{"compound": "HgTe", "space_group": "P4₂/mnm", "method": "HSE06 with spin-orbit coupling", "bandgap calculated using HSE06 with SOC [eV]": 0.00, "E_inv (HSE06, negative for inverted bands) [eV]": -0.22, "topological gap (HSE06) [eV]": 0.00}